Calculated properties

With rev-vdW-DF2//r²SCAN+rVV10, we obtain for the removal of one surface atom as SiH2(g) on initially clean Si(111)-(2×2) adatom–rest-atom surface after adsorption of 1.3 H atoms per nm² (1.53 nm^2 surface supercell) (remark: not checked against measurements; an upper bound) a lowest-energy removal cost among the sites examined, any ligands taken off the surface of 5.06 eV.

Calculations on the transition state for protolytic elimination of HCl from PtCl2(CO)2 + CH3CH(CH3)OH to form Pt(CH3CH(CH3)O)Cl(CO)2 in the gas phase (step 1 of 2 along the singlet reaction coordinate) with ωB97X-D3(BJ) yield a magnitude of the imaginary wavenumber of 130 cm⁻¹ and a Σq_Hirshfeld (atoms of reactant 1) of -0.08 e.

Calculations on trichloro(cyclopentadienyl)hafnium adsorbed on clean ruthenium (0001) surface (simulation cell cross-section 1.01 nm²) with RPBE//r²SCAN+rVV10 (remark: not checked against measurements; the adsorbed molecule has a nearly broken bond) yield a molecular adsorption energy (negative if bound) of -0.45 eV.

With rev-vdW-DF2//PBE0-D3(BJ), we obtain for the gas-phase reaction TiF3 → TiF2 + F a reaction enthalpy at 298 K of 653.2 kJ/mol.

With CCSD(T)//ωB97X-D3(BJ), we obtain for the gas-phase ion-pair formation e⁻ + TiF2(OH)2 → TiF2(OH)⁺ + OH⁻ + e⁻ (remark: not checked against measurements) a 0 K thermochemical threshold energy of 11.48 eV.

With r2SCAN, we obtain for an O vacancy near the interface of SiO2 on Si0.75Ge0.25(001) strained to Si (0.9 Å into the Si0.75Ge0.25 from interface 1, total charge 0, reaction: Si-Si + H2O → Si-OH + H-Si) (remark: one path at one site in one model; not checked against measurements) a forward barrier height of 0.97 eV, a reverse barrier of 1.63 eV and a reaction energy of -0.66 eV.

Calculations on the gas-phase dissociation GaMe2(CF3)⁻ → GaMe(CF3) + CH3⁻ with ωB97M-V//ωB97X-D3(BJ) (remark: not checked against measurements) yield a reaction energy for dissociation at 0 K of 3.80 eV.

Calculations on a Ga atom (neighbours O at 1.78, 1.84 and 1.85 Å; nearest metal In at 2.88 Å; 4.68 Å from the defect) with the most spin in its sphere at an O vacancy holding one H (charge 0; as H on metal; the missing O was bonded to 1 In and 2 Ga; nearest metals Ga at 1.6 Å, Ga at 1.7 Å, In at 2.9 Å, Ga at 3.1 Å and Ga at 3.2 Å) in amorphous In-Ga oxide (In:Ga = 1:2) with HSE06 on r²SCAN geometries (remark: not checked against measurements; a learned potential made the glass; this method's Ga and In couplings were 30 to 70% too small in two measured radicals; the isotropic part lacks core polarization; this form is never the stable one in HSE06) yield an isotropic hyperfine parameter for ⁶⁹Ga of 1565 MHz, a principal value of A(⁶⁹Ga) with the smallest magnitude of 1486 MHz, a principal ⁶⁹Ga HFCC (middle in magnitude) of 1487 MHz and a largest-magnitude principal component of the gallium-69 hyperfine interaction of 1722 MHz.

Calculations on CH2CHCH on Si-terminated MnP-type RhSi(011), axes b < a < c with r²SCAN+rVV10//rev-vdW-DF2 (remark: the same calculation in rev-vdW-DF2 missed its lab check) yield an energy of formation from CH4(g) and H2(g) of 2.80 eV.

Calculations on the gas-phase dissociative ionization e⁻ + ZnEt(OiPr) → ZnEt⁺ + OiPr + 2 e⁻ with PBE0-D3(BJ)//ωB97X-D3(BJ) (remark: not checked against measurements) yield a 0 K thermochemical threshold energy of 10.55 eV.

Calculations on a Zn atom (bonded to 4 O; 3.61 Å from the defect) at interstitial H (charge -1; as H on metal; nearest metals Zn at 1.7 Å, In at 2.0 Å, Ga at 2.9 Å, Zn at 2.9 Å and Zn at 3.2 Å) in amorphous In-Ga-Zn oxide (In:Ga:Zn = 3:1:2) with r2SCAN (remark: not checked against measurements; a learned potential made the glass; usually not the lowest form at this charge; without the cell's charged background, about 0.2 eV higher per unit of positive charge; with the core hole its sign may differ) yield an initial-state Zn 1s core-level binding energy shift relative to the Zn average in the defect-free film of 0.30 eV and a Zn 1s BE shift (initial state only, same atom, defective minus pristine) of 0.04 eV.

With PBEsol + transition-state theory with r²SCAN vibrations, we obtain for an adsorbed Si atom on Os/Si-terminated OsSi(110) (CsCl type) (ideal bulk termination) (remark: the same calculation in r2SCAN missed its lab check on pure metals' adatoms; this ideal face wouldn't be stable in equilibrium) a lg D_defect (D in cm²/s, 300 °C, ⊥ [001]) of -6.8, a lg(δD) for surface mass transport, δD in cm³/s, T = 100 °C, across [001], stoichiometric crystal of -20.2, a lg(δD) for surface mass transport, δD in cm³/s, T = 300 °C, across [001], stoichiometric crystal of -16.9 and a lg(δD) for surface mass transport, δD in cm³/s, T = 400 °C, across [001], stoichiometric crystal of -16.0.

Calculations on the reaction Si-CH3 + CH3OH → Si-OCH3 + CH4 of one molecule with one Si-CH3 bond in amorphous Si36N22C28H54 (SiCN:H, [H] = 39 at.%) (initial state with the molecule next to the bond, one site chosen for a low-lying TS, bond length 1.86 Å, attacked Si neighbors: 2 N + 2 C, leaving C neighbors: 3 H + 1 Si, angles to the bond: 110°, 111°, 112°) with r²SCAN+rVV10 (remark: the glass is a bond-switching model) yield a net Bader charge of the silicon atom under attack of 2.96 e, a QTAIM charge of the leaving C atom of -0.77 e, a net Bader charge on the reacting molecule's O of -1.17 e and a net Bader charge on the transferring H of 0.61 e.

Calculations on BBB(ads) → B2(ads) + B(ads) on Si-terminated tetragonal WSi2(112) with harmonic transition-state theory on r²SCAN+rVV10//rev-vdW-DF2 (remark: the same calculation in rev-vdW-DF2 missed its lab check on barriers; an adsorbed atom has sunk below the surface; the surface itself rearranges; a lower path, on which other bonds change too, may exist; only an estimate, as no saddle converged) yield a base-10 logarithm of the per-site reverse rate constant in s⁻¹ at 300 °C and unit coverages of 5.2.

Calculations on Al–F scission on Al/Ni-terminated NiAl(110) (*Al(N(CH3)2)F → *Al(N(CH3)2) + *F) with RPBE//rev-vdW-DF2 (remark: this method puts whole depositions too far uphill) yield a ΔE of reaction with adsorbates at infinite separation of 0.81 eV.

With ωB97M-V//ωB97X-D3(BJ), we obtain for the gas-phase dissociation Zn(NHMe)2⁺ → Zn(NHMe)⁺ + NHMe (remark: not checked against measurements; a ground state's spin is unsure) a reaction energy for dissociation at 0 K of 3.06 eV.

With optB88-vdW//rev-vdW-DF2, we obtain for the reaction Ti(N(CH3)2)2N* + H* → Ti(N(CH3)2)N* + HN(CH3)2* on N/Ti-terminated TiN(100) (remark: the same calculation in rev-vdW-DF2 missed its lab check; the saddle is only one stage's, and another may be higher; DFT didn't follow the whole path) an activation energy relative to the separately adsorbed reactants of 1.56 eV.

With LAK + defect scattering theory, we obtain for hafnium incorporated on the ruthenium sublattice in RuAl (#221) (remark: not checked against measurements; may not be converged with the cell's size) a dilute-limit defect resistivity per at.% of 9.65 μΩ cm per at.%.

With r²SCAN-D4//ωB97X-D3(BJ), we obtain for the gas-phase dissociative ionization e⁻ + LaH(vinyl)2 → La(vinyl)2⁺ + H + 2 e⁻ (remark: not checked against measurements) a 0 K thermochemical threshold energy of 7.67 eV.

With CCSD(T)//ωB97X-D3(BJ), we obtain for the gas-phase dissociative electron attachment e⁻ + IrH2Cl → IrH2 + Cl⁻ (remark: not checked against measurements) a 0 K thermochemical threshold energy of -0.14 eV.

Calculations on oxygen interstitial (O_i) in a-In-Ga-Zn-O with In:Ga:Zn = 3:2:1 (at a site where it rests at charge 0 as a peroxide ion, with O bonded to In at 2.15 Å, Zn at 2.17 Å, In at 2.55 Å, and O bonded to Ga at 1.88 Å, Zn at 2.19 Å) with HSE06 (relaxed in HSE06) (remark: a learned potential made the glass; not checked against measurements, and a related check on crystals missed; one site in one model) yield an effective electron correlation energy (U) of -0.74 eV.

With optB88-vdW//r²SCAN+rVV10, we obtain for the reaction MoF5* + H2 → MoHF4* + HF on AlN(0001) surface (3/4 ML NH2 + 1/4 ML NH3 atop Al) bearing N-MoF5* formed from N-H* and MoF6 with release of HF (simulation cell cross-section 1.00 nm²) (remark: not checked against measurements; a lower path may exist; the polar slab has an unscreened field; the precursor's own reaction is doubtful; the reference surface relaxed to a lower form) a transition-state energy relative to the adsorbed state of 1.36 eV and an apparent activation energy relative to the separated reactants of 1.25 eV.

Calculations on interstitial O in a stack of monoclinic HfO2(010) between W(110) electrodes (10.2 Å from the electrode's outer plane at interface 2, in the monoclinic HfO2, 9.4×10¹³ per cm²) with HSE06 (remark: one site in one model; a lone defect's would differ; only one void was searched; not checked against measurements) yield a defect formation energy at the electrode Fermi level, referenced to O2 molecules of -1.21 eV.

Calculations on a Zn atom (bonded to 4 O at 1.86 to 2.06 Å) in amorphous In-Ga-Zn oxide (In:Ga:Zn = 1:1:2) (defect-free, quenched sample 6) with LAK on r²SCAN geometries (remark: such values missed their lab check; a learned potential made the glass) yield a ⁶⁷Zn quadrupole coupling C_Q (eQV_zz/h) of -26.9 MHz.